{"compound": "Li3NbSe2Te2", "space_group": "Cmm2", "method": "r2SCAN meta-GGA", "electron effective mass [m₀]": 1.45}
{"compound": "Al7InO12", "space_group": "No. 6", "method": "r2SCAN+rVV10", "electron effective mass [m₀]": 0.41}
{"compound": "Pb2MgN6C6O6", "space_group": "No. 148", "method": "DFT (PBEsol)", "remark": "doubtful: the cell isn't fully relaxed", "electron effective mass [m₀]": 1.15}
{"compound": "BaCa2PBi", "space_group": "No. 99", "method": "HSE06 hybrid DFT", "electron effective mass [m₀]": 0.21}
{"compound": "Cs3KBeBi2", "space_group": "R3m", "method": "r2SCAN meta-GGA", "electron effective mass [m₀]": 0.27}
{"compound": "SrSnTe2", "space_group": "No. 166", "method": "DFT (PBEsol)", "electron effective mass [m₀]": 0.19}
{"compound": "KRbZnSe2", "space_group": "No. 46", "method": "DFT (PBEsol)", "electron effective mass [m₀]": 0.23}
{"compound": "MgGeN2", "space_group": "No. 122", "method": "DFT-LDA", "electron effective mass [m₀]": 0.25}
{"compound": "Cu2CdSiSe2Te2", "space_group": "No. 5", "method": "DFT (PBEsol)", "electron effective mass [m₀]": 0.06}
{"compound": "PtPN", "space_group": "No. 198", "method": "HISS", "electron effective mass [m₀]": 0.64}
{"compound": "Y3LuNi4Sb4", "space_group": "No. 215", "method": "r2SCAN meta-GGA", "electron effective mass [m₀]": 0.74}
{"compound": "Na2PtF6", "space_group": "No. 225", "method": "DFT (PBEsol)", "electron effective mass [m₀]": 1.45}
{"compound": "LuY2N3", "space_group": "No. 44", "method": "MVS", "remark": "doubtful", "electron effective mass [m₀]": 1.23}
{"compound": "PbSbO2I", "space_group": "No. 11", "method": "DFT-LDA", "electron effective mass [m₀]": 0.66}
{"compound": "BiGaSeO6", "space_group": "P312", "method": "r2SCAN+D3(BJ)", "electron effective mass [m₀]": 0.77}
{"compound": "AlIn2GaTe2SeS", "space_group": "Cm", "method": "r2SCAN+D3(BJ)", "electron effective mass [m₀]": 0.36}